Calculated properties

theta-Al2O3, Mg–Mg complex (Mg_Al–Mg_Al), energetically preferred configuration in each charge state | HSEsol (remark: the supercell may bias an open shell's anisotropy; not checked against measurements) | lowest eigenvalue of the elastic dipole tensor in charge state 0 (positive for lattice expansion): 10.9 eV | median of the three elastic dipole tensor eigenvalues for the defect with charge 0 (positive when the crystal tends to expand): 15.1 eV | maximum eigenvalue of the elastic dipole tensor Pij for q = 0 (positive = expansive): 20.0 eV
In_Hf near the a-HfO2/a-In2O3 interface, layer: amorphous HfO2, distance from interface 1: 2.2 Å, bonded atoms: 6 O | HSE06 (remark: one site in one model; involves a charge at which the stack's own anions bond to each other; this method missed its lab check) | +1/-1 CTL referenced to the VBM of amorphous In2O3: 1.49 eV | trap depth below the conduction band of amorphous In2O3, +1/-1 transition: 0.55 eV | +1/-1 CTL referenced to the VBM of amorphous HfO2: 1.77 eV | trap depth below the conduction band of amorphous HfO2, +1/-1 transition: 3.78 eV
Co(CO)3(NO) adsorbate on the Si termination of CoSi2(111) with an existing CH3 adlayer (5.4 CH3 nm⁻²), slab cell with a surface area of 1.12 nm² | rev-vdW-DF2 (remark: the surface itself rearranges) | shortest Co(adsorbate)–Co(surface) bond length: 2.71 Å | d(Co_ads–Si_surf), shortest: 2.74 Å | d(C_ads–Si_surf), shortest: 1.97 Å | d(N_ads–Si_surf), shortest: 1.80 Å | r_max(Co–C), adsorbate-internal bonds: 1.92 Å | r_max(C–O), adsorbate-internal bonds: 1.19 Å
O interstitial near the Al2SiO5/GaN(0001) interface, 0.0 Å into the amorphous Al2SiO5 from interface 2, the N face, (000-1), of GaN against Al2SiO5, bonded to 1 Al + 3 Ga at charge +2, bonded to 1 Ga + 2 Si at charge -2 | HSE06 (remark: one site in one model; a metastable level; this method missed its lab check; includes rebonding) | trap energy ET − Ev in GaN band-edge reference, vertical transition -1 → 0: 0.14 eV | Franck-Condon relaxation energy in charge state 0 after the vertical transition from -1: 2.81 eV | configuration coordinate displacement ΔQ for the 0/-1 transition: 4.2 amu^½ Å
adsorbate-free Cu(111), Cl atom (bonded to Al; Cl-Al 2.08 Å) of intact adsorbed Al2Cl6, surface concentration Γ = 1.14 nm⁻² | r²SCAN ΔSCF on r²SCAN+rVV10 geometries (remark: its lab check passed, but had no case like this; partly dissociated, with a bond stretched by over 18%; at best metastable, as a reacted form is lower; the hole is probably overscreened in this small cell; a charge-transfer final state, so the main line may lie higher) | Cl 2p3/2 BE (vs. EF, one-point calibration to experiment): 199.37 eV
Al(C2H5)2F adsorbed on Al-terminated D023-ZrAl3(110) | rev-vdW-DF2 (remark: some starts fell apart, so it may be short-lived) | change in zero-point energy upon adsorption: 0 eV | adsorbate net charge from Bader charge analysis: -1.13 e | work function change upon adsorption at one adsorbate per 1.47 nm²: -0.17 eV | harmonic ν_max of the adsorbate: 2995 cm⁻¹
cubic Y2O3 (Ia-3), Al on Y's site, on the Y site with 6 O neighbours at a mean 2.28 Å, net spin 1 μB at charge +1 and 0 μB at charge 0 | DD-r²SCAN (remark: the host also self-traps holes; such values missed their lab check) | classical (Franck-Condon) emission energy for radiative hole capture at charge 0: 0.37 eV | Franck-Condon photoionization energy for hole release from charge +1: 3.01 eV
a shorted capacitor of tetragonal (P4mm) BaTiO3 (001) on SrO-ended SrRuO3(001) and under Pt(001), 17 cation planes thick, ending in TiO2, cubic perovskite SrRuO3 and fcc Pt strained to fit the film, abrupt single-domain model, polarized away from the top interface | LDA on r²SCAN+rVV10 geometries (remark: the same calculation in HSE06 missed its lab check; sensitive to spin; a band edge is near the Fermi level in r2SCAN+rVV10, so carriers may spill into the film) | conduction-band offset from the electrode Fermi level (P away from the interface): 0.23 eV | n-type Schottky barrier with polarisation pointing towards the interface: -0.03 eV | p-type SBH (polarization away from the interface): 1.54 eV | depth of the valence-band maximum below the electrode Fermi level (P toward the interface): 1.81 eV